DFT results

## TiAl3B8 [P6/mmm]
r²SCAN results
G: 138 GPa
Young's modulus (Y): 340 GPa

## Ta3C2H [R3m]
r2SCAN with spin-orbit coupling results
average spin splitting at the Fermi level (r2SCAN): 60 meV

## Sr2MoO4 [Immm]
r2SCAN+U results
ρ_calc: 5.56 g/cm³
formation energy with respect to competing phases: 6 meV per atom
density of states at the Fermi level: 0.10 per eV per atom

## NpWO6 [P4/nmm]
r2SCAN+U results
remark: the magnetic order is undecided
magnetization M: 0.00 Bohr magnetons per atom

## CuInSiTe4 [I-4], temperature: 900, bands: hse06, carriers: electrons, doping: 19
r2SCAN's bands fitted to HSE06's (with spin-orbit coupling) results
energy gap E_g of the band structure used, at the HSE06+SOC level: 1.37 eV

## perovskite bismuth indate [Pna2_1]
r2SCANh, of the electrons alone, at long wavelengths results
optical birefringence: 0.094
n: 2.260

## Cs3RbPb2Si2 [I-4c2]
r²SCAN results
mean atomic volume: 42.9 Å3/atom

## Sr16Ni13H48 [Fm-3m]
PBEsol results
mean atomic volume: 10.1 Å3/atom

## InGa2N3 [Cmc21]
HSE06 results
formation energy from the elements: -0.34 eV per atom

## TlLaSe2 [R-3m], temperature: 600, bands: hse06, carriers: holes, doping: 19
r2SCAN's bands fitted to HSE06's (with spin-orbit coupling) results
energy gap E_g of the band structure used, at the HSE06+SOC level: 2.05 eV

## irarsite (IrAsS) [P2_13], (1 0 0) face
r2SCAN+rVV10 results
E_surf: 1.77 J/m²

## beryllium imide (BeNH) [Pmn2_1]
HSE06 results
theoretical energy gap: 5.24 eV